r²SCAN+rVV10+SOC run on tantalum silicide (Ta2Si) in I4/mcm, tetragonal, point defect Mo_Si, 1 out of 8 finished: density of states within about 0.4 eV of the Fermi level = 0.620 states/eV per atom
r2SCAN run on Ag-Cu compound Ag7Cu2 in P-3m1, trigonal finished: density of states within about 0.4 eV of the Fermi level = 0.263 states/eV per atom
HSE06 run on Ca-La-Au-Cu compound CaLaAuCu in F-43m, cubic finished: density of states within about 0.4 eV of the Fermi level = 0.567 states/eV per atom
PBEsol run on Ca-Ni-Zn compound CaNi2Zn3 in P6/mmm, hexagonal (remark: doubtful) finished: density of states within about 0.4 eV of the Fermi level = 0.460 states/eV per atom
mBEEF run on Bi2O2Te in I4/mmm, tetragonal, point defect Cl_Te, 1 out of 5 finished: density of states within about 0.4 eV of the Fermi level = 0.132 states/eV per atom
PBEsol run on Si27PC4 in P1, middle pair finished: density of states within about 0.4 eV of the Fermi level = 0.143 states/eV per atom, interaction energy of the pair (negative for attraction) = 0.285 eV
PBEsol run on Mg-Y-In compound MgYIn in P31m, trigonal, point defect Mn_Mg, 1 out of 9 finished: density of states within about 0.4 eV of the Fermi level = 0.433 states/eV per atom, spin polarisation near the Fermi level = -22.22 %, net spin moment of the cell = 4.567 μB, largest spin moment on one atom = 3.893 μB
PBEsol run on Fe-Co-Ni compound FeCo8Ni3 in P-31m, trigonal finished: density of states within about 0.4 eV of the Fermi level = 1.095 states/eV per atom, spin polarisation near the Fermi level = -55.94 %, shear modulus (Hill average) = 111.3 GPa, Young's modulus (Hill average) = 288.5 GPa, elastic constant C11 = 398.4 GPa, elastic constant C12 = 177.8 GPa
r²SCAN+SOC run on tantalum tungsten molybdenum phosphide (TaWMoP3) in R3, rhombohedral finished: density of states within about 0.4 eV of the Fermi level = 0.437 states/eV per atom
PBEsol run on Ti4Co7Ge6 in Im-3m, Zr substituting for Ti, 1 in 8 finished: density of states within about 0.4 eV of the Fermi level = 0.736 states/eV per atom
PBEsol run on ScPd12Sn3 in P4/mmm (remark: doubtful: the average over energy may be far from the value at the Fermi level itself, and can even change the other way) finished: density of states within about 0.4 eV of the Fermi level = 0.449 states/eV per atom
PBEsol run on Rh-Cu-Ga compound Rh3CuGa4 in C2/m, monoclinic, point defect Mn_Rh (12-fold site), 1 out of 12 finished: density of states within about 0.4 eV of the Fermi level = 0.370 states/eV per atom, spin polarisation near the Fermi level = -11.45 %, net spin moment of the cell = 1.542 μB, largest spin moment on one atom = 2.051 μB
v2-sregTM run on ScHf3Ir12 in P4/mmm, neutral Ir vacancy (site 4 of 5), 32-atom cell finished: density of states within about 0.4 eV of the Fermi level = 0.818 states/eV per atom
r²SCAN+rVV10 run on Pd5Ni in R32 finished: density of states within about 0.4 eV of the Fermi level = 1.249 states/eV per atom, spin polarisation near the Fermi level = -47.05 %, largest spin moment on one atom = 1.196 μB
WC run on Fe-Pt-Pd-Ni compound Fe3Pt4PdNi4 in Pm, monoclinic finished: density of states within about 0.4 eV of the Fermi level = 0.919 states/eV per atom, spin polarisation near the Fermi level = -53.29 %, largest spin moment on one atom = 3.166 μB
r2SCAN run on Nb3Sb in Pm-3n, neutral Nb vacancy, 32-atom cell finished: density of states within about 0.4 eV of the Fermi level = 0.632 states/eV per atom
rSCAN run on Rh5NiS8 in I-4m2 finished: density of states within about 0.4 eV of the Fermi level = 0.551 states/eV per atom
PBEsol run on BaSr2Y3Ag3In3 in Imm2, orthorhombic finished: density of states within about 0.4 eV of the Fermi level = 0.679 states/eV per atom, energy of mixing from SrYAgIn and BaYAgIn in the F-43m structure = 3.195 meV/atom
r²SCAN+SOC run on Pt-Cu-Al compound Pt3CuAl2 in P4/mmm, tetragonal, point defect Cu_Al^×, supercell of 24 atoms finished: density of states within about 0.4 eV of the Fermi level = 0.264 states/eV per atom
rVV10 run on ordered Hf0.5Ti0.5Se2 in P2/m, monoclinic, point defect Ta_Ti, 1 out of 4 finished: density of states within about 0.4 eV of the Fermi level = 0.382 states/eV per atom
PBEsol run on W-Pt-Ag-Au compound W4Pt4AgAu3 in I4mm, tetragonal finished: density of states within about 0.4 eV of the Fermi level = 0.422 states/eV per atom, energy of mixing from WPtAg and WPtAu in the P4/nmm structure = -8.691 meV/atom
rMS-RPBEl run on Mg-In-Sn compound Mg12InSn3 in P4/mmm, tetragonal finished: density of states within about 0.4 eV of the Fermi level = 0.351 states/eV per atom
r²SCAN+rVV10 run on Ir-Rh-Zn-Al compound IrRhZnAl in F-43m, cubic, point defect Pt_Rh, 1 out of 8 finished: density of states within about 0.4 eV of the Fermi level = 0.245 states/eV per atom
r²SCAN+rVV10 run on scandium ruthenium germanide (ScRu2Ge2) in I4/mmm, tetragonal, point defect Ga_Ge, doped with 10% gallium finished: density of states within about 0.4 eV of the Fermi level = 0.535 states/eV per atom
HSE06 run on Sn2AgAu3In2Bi2 in P3m1, trigonal finished: density of states within about 0.4 eV of the Fermi level = 0.340 states/eV per atom
PBEsol run on LiPVO4F in P-1, triclinic, point defect Ge_P, 1 out of 4 finished: density of states within about 0.4 eV of the Fermi level = 0.362 states/eV per atom, spin polarisation near the Fermi level = 99.99 %, net spin moment of the cell = 7 μB, largest spin moment on one atom = 1.472 μB
r2SCAN run on Ti4InC2P in P-6m2, Ta substituting for Ti (site 2 of 2), 1 in 16 finished: density of states within about 0.4 eV of the Fermi level = 0.421 states/eV per atom
r2SCAN run on AlB2-type CrB2, point defect Rh_Cr, 1 out of 8 finished: density of states within about 0.4 eV of the Fermi level = 0.377 states/eV per atom, spin polarisation near the Fermi level = 41.01 %, net spin moment of the cell = 14.5 μB, largest spin moment on one atom = 2.170 μB
PBEsol run on calcium cobalt nickel oxide (Ca2CoNiO2) in I-42m, tetragonal finished: density of states within about 0.4 eV of the Fermi level = 0.465 states/eV per atom, spin polarisation near the Fermi level = -79.44 %, largest spin moment on one atom = 0.931 μB, energy of mixing from CaNiO and CaCoO in the P42/mmc structure = 17.43 meV/atom
HSE06 run on zirconium tungsten molybdenum carbide (Zr2WMoC4) in P2/m, monoclinic, point defect Vac_Zr^× (site 1 of 2), supercell of 32 atoms finished: density of states within about 0.4 eV of the Fermi level = 0.241 states/eV per atom
MS-B86bl run on Nb-Pd-Al compound NbPd2Al3 in P4/mmm, tetragonal finished: density of states within about 0.4 eV of the Fermi level = 0.361 states/eV per atom
vdW-DF2 run on MnPt5P in P4/mmm, neutral N interstitial, 28-atom cell finished: density of states within about 0.4 eV of the Fermi level = 0.439 states/eV per atom, spin polarisation near the Fermi level = 13.37 %, net spin moment of the cell = 17.26 μB, largest spin moment on one atom = 3.826 μB